Relaxed structures from a DFT study of these cases:
- an S vacancy with added H near the interface of amorphous SiO2 on monolayer MoS2
- an S vacancy near the interface of amorphous SiO2 on monolayer MoS2

They can include metastable forms and reference structures, such as a clean host or a free molecule. Learned potentials proposed many of the starting structures, and made any amorphous part.

A periodic cell (H9Mo16O86S31Si41, net moment 1 μB), relaxed in r2SCAN+rVV10:
183
Lattice="12.6898 0 0 0 10.9897 0 0 0 22.2049" pbc="T T T"
S 2.567 2.699 1.448
S 5.753 2.689 1.494
S 12.09 2.68 1.537
S 4.135 5.431 1.496
S 7.318 5.432 1.549
S 0.956 5.464 1.491
S 5.735 8.179 1.539
S 4.156 10.912 1.476
S 7.322 10.935 1.548
S 0.964 10.969 1.526
S 8.921 2.685 1.558
S 10.486 5.45 1.554
S 2.555 8.183 1.551
S 8.905 8.203 1.561
S 12.063 8.203 1.559
S 10.493 10.943 1.565
Mo 1.05 1.831 3.048
Mo 4.12 1.752 2.977
Mo 2.501 4.497 2.999
Mo 7.311 1.777 3.094
Mo 10.508 1.779 3.123
Mo 5.707 4.504 3.07
Mo 8.902 4.518 3.108
Mo 12.098 4.529 3.081
Mo 0.967 7.266 3.098
Mo 4.136 7.252 3.077
Mo 7.317 7.267 3.102
Mo 10.49 7.286 3.112
Mo 2.563 10.045 3.07
Mo 5.717 10.023 3.085
Mo 8.898 10.021 3.116
Mo 12.089 10.037 3.107
S 1.034 0.025 4.636
S 4.101 0.016 4.612
S 5.636 2.674 4.605
S 12.183 2.718 4.644
S 0.999 5.383 4.643
S 4.076 5.361 4.598
S 7.288 5.421 4.645
S 10.504 5.438 4.639
S 2.562 8.198 4.631
S 5.71 8.176 4.636
S 8.897 2.691 4.668
S 8.892 8.184 4.669
S 12.092 8.198 4.668
S 7.293 10.942 4.657
S 10.494 10.926 4.653
H 10.896 6.447 6.686
H 4.962 8.891 6.67
H 0.805 2.657 6.899
O 10.842 1.335 7.22
O 4.626 9.455 7.38
H 10.682 0.414 7.467
O 10.884 6.626 7.643
O 10.847 3.959 7.676
H 10.258 8.463 7.698
O 0.499 2.638 7.831
O 9.738 9.27 7.844
O 7.202 9.914 8.029
Si 11.415 2.531 8.075
Si 5.642 10.103 8.437
O 5.226 0.673 8.636
Si 10.716 5.319 8.587
O 3.046 2.181 8.784
Si 8.413 9.129 8.765
O 8.021 7.592 9.091
Si 1.532 2.339 9.227
O 9.255 5.292 9.271
O 5.457 3.164 9.406
Si 4.531 1.854 9.454
O 6.538 5.471 9.482
O 0.874 0.952 9.747
O 11.397 2.314 9.668
O 11.927 5.264 9.659
Si 7.97 6.152 9.794
O 5.522 9.385 9.881
O 1.201 3.562 10.205
O 8.692 9.836 10.195
Si 5.476 4.535 10.263
O 3.97 5.113 10.253
O 1.611 6.137 10.389
O 11.153 10.794 10.418
Si 12.106 1.095 10.497
Si 0.503 4.99 10.614
O 3.723 7.65 10.668
O 4.313 1.564 11.029
Si 3.097 6.227 11.023
O 9.099 1.278 11.141
Si 4.521 8.97 11.056
Si 9.657 10.734 11.084
O 3.422 10.137 11.302
O 8.043 6.123 11.414
O 5.821 4.381 11.845
O 12.436 1.524 12.011
O 10.497 6.028 11.963
Si 3.716 0.521 12.112
O 9.089 3.709 12.175
O 0.114 5.039 12.197
O 6.933 2.16 12.374
Si 8.557 2.189 12.375
Si 9.085 5.336 12.36
O 5.43 8.768 12.387
O 0.694 10.113 12.502
O 3.051 5.999 12.634
O 9.734 10.156 12.597
O 2.339 1.165 12.657
O 12.486 7.647 12.718
Si 0.818 0.693 12.91
Si 11.83 6.176 12.864
Si 6.019 3.32 13.045
O 4.772 0.136 13.279
Si 0.645 8.802 13.454
Si 5.762 9.859 13.547
O 7.288 10.361 13.519
O 9.013 1.395 13.732
O 4.614 2.812 13.678
O 2.164 8.26 13.68
Si 8.827 10.758 13.821
O 8.831 5.647 13.912
Si 2.739 6.776 14.025
O 6.859 3.913 14.304
O 0.414 0.906 14.442
O 11.379 6.016 14.41
O 1.574 6.045 14.907
O 4.119 6.882 14.877
O 0.004 9.309 14.868
O 5.491 9.166 14.967
Si 9.882 6.088 15.058
Si 4.029 2.88 15.202
O 2.777 3.868 15.198
O 9.322 10.155 15.213
O 9.333 7.538 15.506
Si 0.251 10.751 15.587
O 3.547 1.427 15.71
Si 4.789 7.998 15.842
Si 6.743 3.703 15.916
Si 1.786 4.851 15.998
O 5.165 3.471 16.198
O 9.909 5.045 16.285
Si 9.228 8.948 16.287
O 7.561 2.378 16.396
O 1.636 10.704 16.405
O 11.756 0.252 16.517
O 0.486 3.985 16.477
O 3.627 8.693 16.724
O 7.356 4.952 16.753
Si 2.656 0.854 16.936
O 5.91 7.423 16.877
O 7.836 9.152 17.111
O 2.452 5.465 17.346
O 10.508 8.968 17.25
Si 8.825 4.952 17.489
O 9.586 1.162 17.56
O 1.835 2.044 17.643
Si 8.335 2.136 17.817
Si 0.592 3.074 17.848
Si 11.135 0.877 17.867
O 3.622 0.099 17.98
Si 6.643 8.419 17.959
Si 3.822 9.485 18.132
O 11.942 2.246 18.202
O 8.933 3.569 18.312
O 9.133 6.203 18.433
O 5.411 9.337 18.531
O 12.637 8.569 18.738
Si 11.117 9.134 18.741
H 6.662 0.935 18.76
Si 2.106 5.279 18.937
O 7.345 1.58 18.958
O 0.981 4.093 19.042
O 11.212 10.74 19.039
O 2.689 8.909 19.12
O 7.368 7.821 19.272
O 1.481 6.625 19.552
Si 8.854 7.247 19.645
Si 1.284 8.226 19.609
O 3.495 4.882 19.655
O 10.06 8.345 19.696
H 3.536 4.831 20.614
O 8.852 6.547 21.087
O 0.937 8.766 21.083
H 8.088 6.061 21.411
H 1.605 8.689 21.777

A periodic cell (H9Mo16O86S31Si41, charge +1), relaxed in HSE06+D3(BJ):
183
Lattice="12.6898 0 0 0 10.9897 0 0 0 22.2049" pbc="T T T"
S 0.838 0.057 1.529
S 4.037 0.058 1.532
S 2.439 2.784 1.483
S 5.601 2.751 1.529
S 11.966 2.751 1.516
S 0.884 5.537 1.519
S 3.998 5.532 1.529
S 10.376 5.522 1.539
S 8.786 8.278 1.55
S 7.19 0.026 1.561
S 10.367 0.02 1.551
S 8.783 2.76 1.552
S 7.189 5.511 1.551
S 2.453 8.286 1.585
S 5.605 8.281 1.558
S 11.956 8.274 1.554
Mo 0.882 1.887 3.042
Mo 3.995 1.886 3.047
Mo 2.437 4.579 3.045
Mo 11.988 4.599 3.05
Mo 7.189 1.857 3.096
Mo 10.381 1.854 3.087
Mo 5.578 4.589 3.067
Mo 8.79 4.595 3.079
Mo 4.027 7.35 3.098
Mo 0.856 7.354 3.091
Mo 7.198 7.353 3.078
Mo 10.373 7.354 3.083
Mo 5.6 10.118 3.101
Mo 8.778 10.096 3.093
Mo 11.963 10.111 3.09
Mo 2.439 10.155 3.078
H 2.435 2.796 4.029
S 7.194 0.029 4.639
S 10.364 0.019 4.616
S 0.871 0.091 4.609
S 3.995 0.098 4.609
S 5.559 2.778 4.608
S 8.791 2.773 4.626
S 12.011 2.79 4.577
S 0.874 5.482 4.601
S 3.996 5.478 4.607
S 7.185 5.508 4.605
S 10.39 5.507 4.6
S 2.438 8.303 4.621
S 5.62 8.264 4.619
S 8.78 8.256 4.622
S 11.958 8.27 4.626
O 11.154 1.439 7.065
H 4.544 8.66 7.108
O 4.548 9.6 7.287
H 10.738 0.663 7.446
O 10.985 4.016 7.664
H 10.164 8.297 7.692
O 9.605 9.089 7.675
H 12.033 6.938 7.757
O 0.637 2.771 7.901
O 11.109 6.698 7.851
Si 11.697 2.614 8.032
O 7.132 9.838 7.958
Si 5.599 10.104 8.415
O 5.267 0.672 8.652
Si 10.842 5.296 8.658
Si 8.358 9.075 8.704
O 3.084 2.146 8.846
O 7.963 7.57 9.133
Si 1.533 2.337 9.197
O 9.325 5.344 9.188
O 5.49 3.131 9.436
Si 4.545 1.836 9.496
O 6.623 5.386 9.487
O 11.377 2.244 9.588
O 0.892 0.914 9.709
O 11.992 5.129 9.773
Si 8.027 6.114 9.796
O 5.446 9.273 9.779
O 8.703 9.867 10.06
Si 5.535 4.499 10.287
O 4.061 5.139 10.252
Si 12.12 1.062 10.423
O 1.291 3.448 10.365
O 1.648 6.034 10.428
O 11.157 10.756 10.374
Si 0.578 4.859 10.72
O 3.664 7.639 10.706
Si 3.13 6.179 11.047
Si 4.505 8.944 11.033
Si 9.659 10.71 11.013
O 9.09 1.243 11.116
O 4.392 1.524 11.071
O 3.443 10.132 11.276
O 8.13 6.053 11.407
O 5.857 4.35 11.871
O 12.427 1.448 11.961
O 10.564 5.964 11.999
Si 3.726 0.495 12.118
O 9.156 3.654 12.193
O 0.182 4.985 12.296
O 5.475 8.775 12.318
Si 8.605 2.142 12.375
O 6.986 2.15 12.432
Si 9.154 5.274 12.374
O 0.736 10.058 12.498
O 9.682 10.075 12.505
O 2.345 1.132 12.641
O 3.107 5.939 12.652
O 12.515 7.602 12.749
Si 0.82 0.652 12.862
Si 11.883 6.127 12.912
Si 6.062 3.305 13.079
O 4.751 0.082 13.302
Si 0.685 8.761 13.456
Si 5.771 9.828 13.519
O 7.286 10.346 13.524
O 9.079 1.317 13.704
O 4.668 2.784 13.721
O 2.195 8.198 13.684
Si 8.844 10.69 13.764
O 8.879 5.59 13.92
Si 2.762 6.718 14.028
O 6.871 3.928 14.343
O 0.413 0.872 14.397
O 11.409 5.988 14.455
O 1.593 5.987 14.902
O 4.127 6.82 14.9
O 5.51 9.088 14.915
O 0.06 9.278 14.87
Si 9.908 6.037 15.076
O 9.359 10.065 15.141
Si 4.077 2.853 15.233
O 2.82 3.828 15.235
O 9.332 7.468 15.538
Si 0.278 10.735 15.549
O 3.606 1.405 15.755
Si 4.806 7.958 15.818
Si 6.77 3.69 15.942
Si 1.799 4.804 15.992
O 5.199 3.447 16.247
O 9.927 5.006 16.316
Si 9.24 8.905 16.252
O 7.599 2.364 16.396
O 1.651 10.718 16.388
O 11.779 0.212 16.492
O 0.511 3.926 16.473
O 3.66 8.678 16.701
O 7.378 4.918 16.814
Si 2.682 0.832 16.946
O 5.924 7.397 16.865
O 7.847 9.142 17.07
O 10.502 8.933 17.243
O 2.432 5.435 17.351
Si 8.856 4.903 17.521
O 9.615 1.12 17.551
O 1.883 2.025 17.679
Si 11.165 0.832 17.837
Si 8.369 2.094 17.806
Si 0.617 3.029 17.844
Si 6.664 8.404 17.918
O 3.618 0.057 18.005
Si 3.845 9.448 18.111
O 11.977 2.189 18.197
O 8.96 3.515 18.337
O 9.17 6.118 18.511
O 5.434 9.309 18.517
H 6.763 0.812 18.719
O 12.646 8.517 18.741
Si 11.132 9.098 18.716
O 7.363 1.527 18.936
Si 2.095 5.246 18.936
O 0.983 4.054 19.045
O 11.242 10.698 19.017
O 2.715 8.847 19.099
O 7.405 7.807 19.225
H 4.033 4.249 19.391
O 1.492 6.584 19.578
Si 8.875 7.236 19.634
Si 1.304 8.185 19.583
O 10.088 8.319 19.698
O 3.443 4.904 19.765
O 8.798 6.607 21.121
O 0.993 8.742 21.07
H 8.063 6.021 21.305
H 1.729 8.718 21.685

A periodic cell (H9Mo16O86S31Si41, net moment 1 μB), relaxed in HSE06+D3(BJ):
183
Lattice="12.6898 0 0 0 10.9897 0 0 0 22.2049" pbc="T T T"
S 7.144 0.019 1.518
S 10.321 0.023 1.531
S 0.787 0.055 1.52
S 2.39 2.776 1.453
S 5.597 2.787 1.462
S 8.746 2.769 1.518
S 11.911 2.761 1.492
S 0.813 5.537 1.497
S 3.941 5.513 1.515
S 7.139 5.517 1.526
S 10.317 5.532 1.519
S 5.549 8.251 1.527
S 8.733 8.279 1.532
S 11.9 8.279 1.543
S 3.971 10.977 1.463
S 2.387 8.268 1.564
Mo 4 1.842 2.932
Mo 0.818 1.926 3.024
Mo 7.145 1.861 3.042
Mo 2.333 4.565 3.025
Mo 5.533 4.594 3.042
Mo 11.918 4.606 3.029
Mo 5.544 10.1 3.046
Mo 10.33 1.862 3.062
Mo 8.735 4.598 3.054
Mo 0.794 7.346 3.075
Mo 3.962 7.332 3.07
Mo 7.148 7.349 3.058
Mo 10.315 7.358 3.068
Mo 2.38 10.134 3.054
Mo 8.725 10.1 3.064
Mo 11.909 10.118 3.073
H 2.089 2.962 4.038
S 7.127 0.034 4.587
S 10.306 0.027 4.592
S 0.826 0.106 4.581
S 3.952 0.1 4.552
S 5.502 2.756 4.553
S 8.73 2.771 4.593
S 11.944 2.805 4.569
S 0.795 5.481 4.596
S 3.925 5.456 4.576
S 7.131 5.506 4.582
S 10.325 5.51 4.581
S 2.382 8.288 4.599
S 5.555 8.259 4.58
S 8.722 8.266 4.602
S 11.903 8.274 4.61
H 4.905 8.926 6.684
O 11.19 1.381 7.086
H 11.853 6.699 7.25
O 4.628 9.639 7.266
H 10.773 0.593 7.439
O 10.996 3.966 7.679
H 10.219 8.316 7.713
O 9.679 9.12 7.746
O 11.065 6.641 7.793
O 0.657 2.739 7.919
Si 11.718 2.566 8.036
O 7.189 9.849 8.005
Si 5.643 10.102 8.424
Si 10.852 5.262 8.643
O 5.307 0.657 8.745
Si 8.409 9.075 8.739
O 3.111 2.133 8.885
O 8.014 7.561 9.141
Si 1.555 2.322 9.214
O 9.355 5.32 9.232
Si 4.571 1.836 9.539
O 5.507 3.137 9.468
O 6.646 5.389 9.508
O 11.401 2.218 9.604
O 0.925 0.9 9.747
O 12.004 5.125 9.767
Si 8.056 6.108 9.808
O 5.454 9.237 9.77
O 8.728 9.838 10.123
Si 5.555 4.509 10.308
O 4.086 5.156 10.281
Si 12.147 1.047 10.445
O 1.306 3.443 10.374
O 1.662 6.029 10.447
O 11.188 10.738 10.416
Si 0.587 4.855 10.713
O 3.654 7.652 10.769
Si 4.526 8.949 11.035
O 9.119 1.232 11.146
O 4.411 1.56 11.125
Si 3.138 6.181 11.073
Si 9.691 10.698 11.051
O 3.483 10.155 11.283
O 8.143 6.057 11.424
O 5.877 4.355 11.896
O 12.449 1.441 11.986
O 10.577 5.973 12.009
Si 3.753 0.505 12.147
O 9.176 3.654 12.207
O 0.188 4.978 12.294
O 5.507 8.787 12.318
O 7.008 2.149 12.444
Si 8.627 2.142 12.392
Si 9.17 5.276 12.382
O 0.766 10.052 12.523
O 9.72 10.081 12.552
O 2.368 1.126 12.68
O 3.108 5.922 12.679
O 12.54 7.597 12.764
Si 0.843 0.646 12.885
Si 11.9 6.123 12.915
Si 6.082 3.301 13.094
O 4.771 0.076 13.334
Si 0.708 8.753 13.477
Si 5.798 9.825 13.53
O 7.309 10.354 13.541
O 9.095 1.328 13.732
O 4.69 2.78 13.744
O 2.214 8.188 13.717
Si 8.865 10.7 13.794
O 8.896 5.588 13.93
Si 2.779 6.705 14.054
O 0.428 0.864 14.419
O 6.896 3.914 14.361
O 11.428 5.986 14.459
O 1.616 5.98 14.941
O 4.15 6.808 14.917
O 5.548 9.065 14.918
O 0.076 9.27 14.889
Si 9.928 6.039 15.081
O 9.366 10.076 15.177
Si 4.101 2.844 15.256
O 2.848 3.825 15.267
O 9.353 7.473 15.539
Si 0.294 10.727 15.57
O 3.622 1.397 15.773
Si 4.834 7.948 15.829
Si 6.798 3.675 15.96
Si 1.826 4.796 16.03
O 5.229 3.428 16.268
O 9.95 5.006 16.319
Si 9.255 8.901 16.272
O 7.632 2.353 16.416
O 1.668 10.711 16.408
O 11.795 0.205 16.511
O 0.536 3.915 16.502
O 3.69 8.682 16.702
O 7.403 4.908 16.824
O 5.944 7.384 16.881
Si 2.702 0.822 16.966
O 7.862 9.127 17.091
O 10.52 8.927 17.256
O 2.456 5.419 17.391
Si 8.883 4.902 17.529
O 9.636 1.107 17.585
O 1.907 2.013 17.704
Si 8.399 2.093 17.831
Si 11.187 0.816 17.865
Si 0.64 3.016 17.874
Si 6.682 8.387 17.941
O 3.642 0.045 18.019
Si 3.864 9.435 18.125
O 12.001 2.174 18.219
O 8.998 3.515 18.343
O 9.193 6.127 18.503
O 5.451 9.294 18.534
O 12.669 8.495 18.719
Si 11.157 9.077 18.729
H 6.816 0.802 18.784
O 7.387 1.548 18.965
Si 2.114 5.233 18.979
O 11.271 10.678 19.035
O 1.004 4.037 19.075
O 2.728 8.827 19.094
O 7.423 7.793 19.246
H 3.964 4.127 19.579
O 1.51 6.577 19.6
Si 1.316 8.178 19.594
Si 8.894 7.219 19.655
O 10.112 8.299 19.705
O 3.452 4.898 19.82
O 8.83 6.571 21.122
O 0.969 8.763 21.051
H 8.04 6.106 21.403
H 1.629 8.669 21.746

A periodic cell (H9Mo16O86S31Si41, charge -1, net moment 2 μB), relaxed in HSE06+D3(BJ):
183
Lattice="12.6898 0 0 0 10.9897 0 0 0 22.2049" pbc="T T T"
S 2.288 2.914 1.334
S 0.697 0.14 1.419
S 3.875 0.144 1.405
S 5.493 2.917 1.406
S 11.793 2.923 1.417
S 0.687 5.67 1.421
S 3.891 5.655 1.407
S 7.052 0.166 1.455
S 10.228 0.16 1.467
S 8.646 2.914 1.458
S 7.066 5.66 1.458
S 10.234 5.665 1.474
S 2.297 8.39 1.482
S 5.471 8.405 1.452
S 8.649 8.42 1.468
S 11.803 8.404 1.474
Mo 0.724 2 2.896
Mo 3.869 2.008 2.883
Mo 2.29 4.722 2.901
Mo 7.046 2 2.982
Mo 10.236 2.003 2.987
Mo 5.461 4.733 2.963
Mo 8.647 4.742 2.998
Mo 11.822 4.741 2.98
Mo 0.705 7.474 2.995
Mo 3.883 7.466 2.976
Mo 7.062 7.493 2.988
Mo 10.225 7.495 3.01
Mo 2.293 10.249 2.971
Mo 8.63 10.24 3
Mo 11.824 10.241 3
Mo 5.451 10.25 2.976
H 2.293 2.907 3.817
S 0.745 0.222 4.502
S 3.844 0.238 4.48
S 7.03 0.174 4.524
S 10.221 0.168 4.516
S 5.402 2.907 4.49
S 8.64 2.909 4.529
S 11.884 2.912 4.485
S 0.743 5.602 4.511
S 3.848 5.596 4.491
S 10.237 5.65 4.531
S 7.041 5.652 4.516
S 2.302 8.405 4.512
S 5.457 8.4 4.499
S 8.63 8.408 4.537
S 11.825 8.404 4.543
H 4.905 9.166 6.494
H 10.579 1.038 6.765
O 11.442 1.262 7.114
H 11.72 6.509 7.059
O 4.646 9.784 7.188
O 11.008 3.886 7.706
H 10.224 8.21 7.7
O 9.658 8.995 7.714
O 11.109 6.551 7.799
Si 11.798 2.515 8.037
O 0.733 2.72 7.966
O 7.191 9.777 8.026
Si 5.644 10.059 8.407
Si 10.881 5.189 8.663
Si 8.423 9.005 8.736
O 5.388 0.59 8.895
O 3.169 2.067 8.948
O 8.021 7.511 9.205
Si 1.611 2.265 9.255
O 9.393 5.273 9.282
O 5.541 3.099 9.534
Si 4.621 1.789 9.62
O 11.46 2.168 9.609
O 6.684 5.331 9.562
O 5.338 9.072 9.649
O 0.977 0.839 9.767
O 12.027 5.044 9.797
Si 8.091 6.057 9.852
O 8.762 9.799 10.103
O 4.131 5.146 10.342
Si 12.187 0.983 10.438
O 1.352 3.376 10.428
Si 5.588 4.471 10.37
O 11.226 10.677 10.429
O 1.681 5.96 10.483
Si 0.61 4.78 10.742
O 3.607 7.623 10.921
Si 4.529 8.908 11.009
Si 9.723 10.649 11.037
O 9.148 1.183 11.149
Si 3.14 6.123 11.141
O 4.445 1.561 11.215
O 3.534 10.152 11.269
O 8.173 6.005 11.471
O 12.483 1.365 11.99
O 5.903 4.312 11.96
O 10.609 5.931 12.04
Si 3.785 0.467 12.189
O 9.221 3.602 12.222
O 5.599 8.803 12.227
O 0.207 4.907 12.325
Si 8.668 2.091 12.401
Si 9.209 5.221 12.413
O 7.049 2.103 12.472
O 9.741 10.024 12.54
O 0.82 9.981 12.556
O 2.393 1.066 12.729
O 3.084 5.816 12.74
O 12.587 7.533 12.793
Si 0.866 0.58 12.903
Si 11.936 6.064 12.941
Si 6.121 3.243 13.144
O 4.787 0.001 13.376
Si 0.749 8.688 13.516
Si 5.848 9.769 13.502
O 7.345 10.332 13.552
O 9.151 1.276 13.736
O 4.735 2.721 13.808
O 2.245 8.108 13.778
Si 8.908 10.65 13.79
O 8.941 5.514 13.966
Si 2.796 6.619 14.112
O 0.429 0.803 14.431
O 6.95 3.841 14.41
O 11.47 5.932 14.488
O 5.619 8.931 14.848
O 4.191 6.709 14.937
O 0.102 9.213 14.918
O 1.651 5.919 15.04
Si 9.972 5.978 15.113
O 9.411 10.014 15.166
Si 4.151 2.793 15.324
O 2.897 3.774 15.346
O 9.389 7.413 15.559
Si 0.326 10.674 15.592
O 3.675 1.347 15.841
Si 4.893 7.869 15.809
Si 6.853 3.608 16.01
Si 1.878 4.737 16.128
O 5.285 3.378 16.321
Si 9.281 8.852 16.273
O 10.01 4.948 16.35
O 1.715 10.657 16.402
O 7.672 2.278 16.47
O 11.846 0.159 16.55
O 0.586 3.856 16.589
O 3.76 8.647 16.656
O 7.471 4.841 16.862
O 5.995 7.314 16.871
Si 2.736 0.754 17.011
O 7.878 9.085 17.069
O 10.532 8.893 17.267
O 2.511 5.35 17.492
O 9.681 1.03 17.628
Si 8.949 4.833 17.567
O 1.927 1.924 17.759
Si 11.234 0.75 17.913
Si 8.45 2.023 17.881
Si 6.721 8.324 17.935
Si 0.681 2.945 17.955
Si 3.897 9.342 18.114
O 3.658 10.94 18.057
O 12.033 2.112 18.281
O 9.075 3.443 18.369
O 9.261 6.056 18.536
O 5.479 9.204 18.535
O 0.011 8.405 18.651
Si 11.198 9.007 18.732
H 6.757 0.863 18.831
O 7.458 1.482 19.028
O 2.761 8.676 19.038
Si 2.142 5.168 19.075
O 11.331 10.599 19.065
O 1.046 3.958 19.16
O 7.479 7.735 19.226
Si 1.324 8.108 19.573
O 1.473 6.503 19.667
Si 8.937 7.158 19.673
O 10.164 8.228 19.713
O 3.515 4.812 19.839
H 3.548 4.872 20.796
O 0.957 8.803 20.966
O 8.841 6.526 21.135
H 8.021 6.172 21.487
H 1.552 8.72 21.722

A periodic cell (H9Mo16O86S31Si41, charge -1), relaxed in HSE06+D3(BJ):
183
Lattice="12.6898 0 0 0 10.9897 0 0 0 22.2049" pbc="T T T"
S 2.304 2.892 1.331
S 3.903 0.095 1.379
S 7.084 0.132 1.437
S 0.726 0.179 1.447
S 5.536 2.897 1.379
S 8.681 2.886 1.448
S 11.825 2.883 1.41
S 3.859 5.595 1.43
S 7.07 5.63 1.442
S 0.721 5.666 1.407
S 10.24 5.656 1.448
S 5.483 8.361 1.438
S 10.262 0.144 1.467
S 2.313 8.375 1.481
S 8.666 8.399 1.459
S 11.834 8.399 1.473
Mo 3.922 1.961 2.835
Mo 0.743 2.101 2.931
Mo 2.185 4.649 2.923
Mo 7.075 1.97 2.963
Mo 10.268 1.986 2.991
Mo 5.478 4.684 2.951
Mo 8.661 4.721 2.98
Mo 11.831 4.734 2.951
Mo 3.891 7.437 2.968
Mo 0.724 7.455 3
Mo 7.075 7.462 2.976
Mo 10.245 7.479 2.996
Mo 2.332 10.242 2.965
Mo 5.479 10.213 2.958
Mo 8.657 10.218 2.99
Mo 11.849 10.234 2.999
H 2.593 2.717 3.854
S 7.053 0.145 4.507
S 10.245 0.146 4.517
S 3.89 0.218 4.463
S 0.774 0.253 4.48
S 5.427 2.861 4.469
S 8.658 2.889 4.517
S 11.892 2.95 4.51
S 3.82 5.542 4.455
S 0.707 5.574 4.536
S 7.049 5.619 4.501
S 10.247 5.634 4.51
S 2.327 8.394 4.51
S 5.474 8.366 4.49
S 8.646 8.383 4.524
S 11.843 8.389 4.54
H 4.92 9.158 6.489
H 10.562 1.01 6.831
H 11.66 6.504 7.01
O 11.441 1.286 7.092
O 4.651 9.776 7.178
O 10.996 3.901 7.701
H 10.225 8.234 7.699
O 9.661 9.02 7.719
O 11.092 6.565 7.784
Si 11.789 2.532 8.028
O 0.723 2.74 7.956
O 7.192 9.799 8.024
Si 5.641 10.072 8.398
Si 10.87 5.207 8.654
Si 8.421 9.023 8.735
O 5.373 0.605 8.875
O 3.16 2.089 8.938
Si 1.602 2.285 9.245
O 8.018 7.526 9.193
O 9.383 5.285 9.28
O 5.536 3.112 9.524
Si 4.613 1.804 9.607
O 11.448 2.18 9.599
O 6.673 5.35 9.554
O 5.341 9.093 9.648
O 0.969 0.858 9.757
O 12.018 5.067 9.786
Si 8.081 6.073 9.844
O 8.755 9.811 10.106
O 4.12 5.153 10.335
Si 12.18 0.999 10.43
O 1.341 3.396 10.417
Si 5.58 4.485 10.36
O 11.219 10.693 10.422
O 1.675 5.979 10.475
Si 0.601 4.801 10.732
O 3.611 7.633 10.91
Si 4.527 8.921 11.004
Si 9.718 10.664 11.036
O 9.142 1.199 11.145
Si 3.134 6.136 11.133
O 4.439 1.571 11.201
O 3.527 10.162 11.265
O 8.161 6.024 11.464
O 12.476 1.384 11.981
O 5.897 4.327 11.95
O 10.598 5.949 12.031
Si 3.779 0.48 12.18
O 9.21 3.62 12.214
O 5.594 8.817 12.225
O 0.198 4.927 12.315
Si 8.66 2.108 12.395
Si 9.198 5.239 12.404
O 7.04 2.118 12.464
O 0.811 9.998 12.547
O 9.74 10.043 12.54
O 2.387 1.081 12.719
O 3.077 5.833 12.733
O 12.576 7.551 12.784
Si 0.859 0.598 12.894
Si 11.925 6.083 12.931
Si 6.113 3.259 13.135
O 4.782 0.019 13.367
Si 0.74 8.705 13.507
Si 5.843 9.787 13.497
O 7.34 10.349 13.546
O 9.142 1.296 13.731
O 4.725 2.739 13.798
O 2.236 8.126 13.767
Si 8.902 10.669 13.787
O 8.931 5.534 13.958
Si 2.788 6.637 14.104
O 0.422 0.821 14.422
O 6.942 3.856 14.401
O 11.461 5.949 14.478
O 5.613 8.953 14.845
O 4.184 6.73 14.927
O 0.094 9.231 14.91
O 1.645 5.939 15.034
Si 9.963 5.997 15.104
O 9.404 10.035 15.164
Si 4.141 2.811 15.313
O 2.888 3.791 15.337
O 9.383 7.432 15.55
Si 0.319 10.692 15.584
O 3.667 1.364 15.83
Si 4.886 7.888 15.803
Si 6.843 3.626 16.001
Si 1.872 4.755 16.121
O 5.276 3.396 16.311
O 10 4.965 16.339
Si 9.275 8.869 16.268
O 1.707 10.675 16.394
O 11.838 0.177 16.543
O 7.662 2.297 16.464
O 0.579 3.876 16.583
O 3.752 8.665 16.65
O 7.461 4.86 16.852
O 5.987 7.332 16.865
Si 2.729 0.773 17.002
O 7.872 9.1 17.065
O 10.527 8.909 17.261
O 2.506 5.367 17.485
O 9.675 1.053 17.618
Si 8.94 4.853 17.556
O 1.92 1.943 17.75
Si 11.226 0.77 17.904
Si 8.442 2.043 17.874
Si 0.675 2.964 17.948
Si 6.713 8.341 17.929
O 3.651 10.96 18.048
Si 3.89 9.361 18.107
O 12.026 2.13 18.274
O 9.065 3.464 18.361
O 9.252 6.08 18.52
O 5.471 9.223 18.528
O 0.003 8.427 18.654
Si 11.189 9.026 18.728
H 6.746 0.886 18.822
O 7.453 1.499 19.021
O 2.753 8.697 19.032
Si 2.137 5.186 19.068
O 11.32 10.619 19.057
O 1.041 3.976 19.153
O 7.468 7.752 19.222
Si 1.319 8.127 19.571
O 1.467 6.522 19.659
Si 8.928 7.175 19.664
O 10.152 8.247 19.707
O 3.508 4.832 19.835
H 3.546 4.903 20.792
O 0.958 8.819 20.968
O 8.836 6.532 21.121
H 8.019 6.174 21.475
H 1.556 8.736 21.721
